{"compound": "Hf2Y2N3", "space_group": "#166", "method": "r²SCAN", "mass density [g cm⁻³]": 9.14, "energy relative to competing phases [meV per atom]": 123, "cohesion energy [eV atom⁻¹]": 6.64, "electronic DOS g(E_F) [per eV per atom]": 0.49}
{"compound": "GaAuFe2Te4", "space_group": "#121", "method": "r2SCAN+rVV10", "mass density [g cm⁻³]": 6.51, "energy relative to competing phases [meV per atom]": 95, "cohesion energy [eV atom⁻¹]": 3.42}
{"compound": "A-site-ordered perovskite Fe4Cu3SrO12", "method": "r²SCAN", "mass density [g cm⁻³]": 5.97, "energy relative to competing phases [meV per atom]": 11, "cohesion energy [eV atom⁻¹]": 4.76, "electronic DOS g(E_F) [per eV per atom]": 0.14}
{"compound": "Pd13Fe3", "space_group": "#123", "method": "r²SCAN", "mass density [g cm⁻³]": 11.08, "energy relative to competing phases [meV per atom]": 13, "cohesion energy [eV atom⁻¹]": 4.34, "electronic DOS g(E_F) [per eV per atom]": 0.75}
{"compound": "Ba4AlSbO8", "space_group": "Cmmm", "method": "r²SCAN", "mass density [g cm⁻³]": 6.38, "energy relative to competing phases [meV per atom]": -3, "cohesion energy [eV atom⁻¹]": 5.42}
{"compound": "413 MAX phase Ti4AlN3", "method": "r²SCAN", "mass density [g cm⁻³]": 4.81, "energy relative to competing phases [meV per atom]": -23, "cohesion energy [eV atom⁻¹]": 6.23, "electronic DOS g(E_F) [per eV per atom]": 0.15, "measured": "density 4.7 g/cm³ (413 MAX phase)"}
{"compound": "CsSmMnSe3", "space_group": "Cmcm", "method": "r2SCAN+rVV10", "mass density [g cm⁻³]": 5.13, "energy relative to competing phases [meV per atom]": -2}
{"compound": "WSc2O6", "space_group": "#136", "method": "r²SCAN", "mass density [g cm⁻³]": 5.82, "energy relative to competing phases [meV per atom]": 9, "cohesion energy [eV atom⁻¹]": 6.87}
{"compound": "cadmium tetraphosphide", "space_group": "#14", "method": "r²SCAN", "mass density [g cm⁻³]": 3.79, "cohesion energy [eV atom⁻¹]": 3.06, "measured": "density 3.9 g/cm³ (monoclinic)"}
{"compound": "In5CoTm", "space_group": "#123", "method": "r²SCAN", "mass density [g cm⁻³]": 8.80, "energy relative to competing phases [meV per atom]": 1, "electronic DOS g(E_F) [per eV per atom]": 0.34}
{"compound": "VNiNa2F7", "space_group": "#74", "method": "r2SCAN+U", "mass density [g cm⁻³]": 3.48, "energy relative to competing phases [meV per atom]": 7}
{"compound": "Ba8Sb4H2O", "space_group": "#139", "method": "r²SCAN", "mass density [g cm⁻³]": 5.16, "energy relative to competing phases [meV per atom]": 6, "cohesion energy [eV atom⁻¹]": 3.68}
{"compound": "Ga4V2Dy", "space_group": "#139", "method": "r²SCAN", "mass density [g cm⁻³]": 7.81, "energy relative to competing phases [meV per atom]": -16, "electronic DOS g(E_F) [per eV per atom]": 0.52}
{"compound": "HfPdZn", "space_group": "Pnma", "system": "no spin", "method": "r²SCAN", "mass density [g cm⁻³]": 11.45, "cohesion energy [eV atom⁻¹]": 4.52, "electronic DOS g(E_F) [per eV per atom]": 0.632}
{"compound": "NiTi2", "space_group": "#139", "method": "r²SCAN", "mass density [g cm⁻³]": 5.92, "energy relative to competing phases [meV per atom]": -10, "cohesion energy [eV atom⁻¹]": 4.95, "electronic DOS g(E_F) [per eV per atom]": 0.67}
{"compound": "MgCaBaP2", "space_group": "#156", "method": "r²SCAN", "mass density [g cm⁻³]": 3.11, "energy relative to competing phases [meV per atom]": 58, "cohesion energy [eV atom⁻¹]": 3.73}
{"compound": "ZrTaN3", "space_group": "Pnma", "method": "r²SCAN", "mass density [g cm⁻³]": 9.83, "energy relative to competing phases [meV per atom]": 75, "cohesion energy [eV atom⁻¹]": 7.05, "electronic DOS g(E_F) [per eV per atom]": 0.08}
{"compound": "Mn2LaP2", "space_group": "#139", "method": "revTPSS", "mass density [g cm⁻³]": 6.35, "electronic DOS g(E_F) [per eV per atom]": 0.43}
{"compound": "CdSiS3", "space_group": "#7", "method": "r²SCAN", "mass density [g cm⁻³]": 3.24, "energy relative to competing phases [meV per atom]": 70, "cohesion energy [eV atom⁻¹]": 3.64}
{"compound": "InAsTe3", "space_group": "#11", "method": "r2SCAN+rVV10", "mass density [g cm⁻³]": 6.32, "energy relative to competing phases [meV per atom]": 25, "cohesion energy [eV atom⁻¹]": 2.84, "electronic DOS g(E_F) [per eV per atom]": 0.02}
{"compound": "Mn2ScB2", "space_group": "#139", "method": "r²SCAN", "mass density [g cm⁻³]": 5.33, "energy relative to competing phases [meV per atom]": 53, "cohesion energy [eV atom⁻¹]": 5.06, "electronic DOS g(E_F) [per eV per atom]": 0.39}
{"compound": "Co4SnS8", "space_group": "F-43m", "method": "r²SCAN", "mass density [g cm⁻³]": 4.39, "energy relative to competing phases [meV per atom]": 48, "cohesion energy [eV atom⁻¹]": 3.99}
{"compound": "ullmannite-type PdSbS", "method": "r²SCAN", "mass density [g cm⁻³]": 7.10, "energy relative to competing phases [meV per atom]": -45, "cohesion energy [eV atom⁻¹]": 3.65, "electronic DOS g(E_F) [per eV per atom]": 0.35}
{"compound": "Ga3ScS6", "space_group": "#146", "method": "r²SCAN", "mass density [g cm⁻³]": 3.90, "energy relative to competing phases [meV per atom]": 176, "cohesion energy [eV atom⁻¹]": 4.01}
{"compound": "V4Zn2O9", "space_group": "#2", "method": "r2SCAN+U", "mass density [g cm⁻³]": 5.26, "energy relative to competing phases [meV per atom]": 59}
{"compound": "SnSbSe", "space_group": "#12", "method": "r2SCAN+rVV10", "mass density [g cm⁻³]": 5.57, "energy relative to competing phases [meV per atom]": 139, "cohesion energy [eV atom⁻¹]": 3.17}
{"compound": "BaMn2O4", "space_group": "Pbcn", "method": "r2SCAN+U", "mass density [g cm⁻³]": 5.18, "energy relative to competing phases [meV per atom]": 4}
{"compound": "Zn3SeS2", "space_group": "Cc", "method": "r²SCAN", "mass density [g cm⁻³]": 4.56, "energy relative to competing phases [meV per atom]": 6, "cohesion energy [eV atom⁻¹]": 3.07}
{"compound": "TeBr", "space_group": "C2/m", "method": "r2SCAN+rVV10", "mass density [g cm⁻³]": 5.23, "energy relative to competing phases [meV per atom]": 7, "cohesion energy [eV atom⁻¹]": 2.25}
{"compound": "WMgSrBaO6", "space_group": "#129", "method": "r²SCAN", "mass density [g cm⁻³]": 6.84, "energy relative to competing phases [meV per atom]": 4, "cohesion energy [eV atom⁻¹]": 6.06}
{"compound": "RhCa2O4", "space_group": "#64", "method": "r²SCAN", "mass density [g cm⁻³]": 4.74, "energy relative to competing phases [meV per atom]": 49, "cohesion energy [eV atom⁻¹]": 5.23, "electronic DOS g(E_F) [per eV per atom]": 0.41}
{"compound": "InCa", "space_group": "#139", "method": "r²SCAN", "mass density [g cm⁻³]": 4.55, "energy relative to competing phases [meV per atom]": -45, "cohesion energy [eV atom⁻¹]": 2.83, "electronic DOS g(E_F) [per eV per atom]": 0.39}